At the PBE+D3(BJ) level, Ga2TeSe (R3m, #160) shows a length of lattice vector a of 3.938 Å, a cell length c of 24.27 Å, a D_calc of 5.287 g/cm3, a mean nearest-neighbor separation of 2.513 Å and an average interlayer spacing of 8.091 Å. According to r²SCAN, RuNiSi2 (ruthenium nickel silicide) (P21, #4) has a length of lattice vector a of 4.563 Å, a lattice parameter b of 4.613 Å, a cell length c of 4.568 Å, a D_calc of 7.460 g/cm3, a mean nearest-neighbor separation of 2.364 Å and a conventional unit cell angle β of 90.07 deg. As measured, LiCl (Fm-3m) has a = 5.132 Å (rock salt, X-ray diffraction) and a density of 2.068 g/cm³ (single crystal, 295 K). At the GGA-PBE level, rocksalt LiCl (Fm-3m, #225) shows a length of lattice vector a of 5.142 Å, a D_calc of 2.071 g/cm3, a mean nearest-neighbor separation of 2.571 Å and a minimum nearest-neighbour distance of 2.571 Å. At the r²SCAN level, Al2Ga2N2AsP (P2, #3) shows a length of lattice vector a of 4.983 Å, a lattice parameter b of 4.987 Å and a cell length c of 5.018 Å. At the GGA-PBEsol level, Mn6CuAlC2 (manganese copper aluminum carbide) (P4/mmm, #123) shows a length of lattice vector a of 3.764 Å and a cell length c of 7.558 Å. At the r²SCAN level, GaAlP2 (P3m1) shows a length of lattice vector a of 3.855 Å and a cell length c of 6.349 Å. At the r²SCAN level, Ge substituting for Sn in SnSi4C5 (P3m1) (1 in 4) shows a length of lattice vector a of 3.159 Å, a cell length c of 12.98 Å, an average nearest-neighbor distance at the 4-coordinate dopant site of 1.950 Å and a per-atom volume change ΔV/V_0 of -1.751 %. At the r²SCAN level, an Au(Pb) center (site 2 of 4) in Pb4Mg2S5Se (P3m1, #156) (1 of 12 replaced) shows a length of lattice vector a of 3.980 Å, a cell length c of 20.68 Å, an average nearest-neighbor distance at the 6-coordinate dopant site of 2.950 Å and a per-atom volume change ΔV/V_0 of -1.275 %.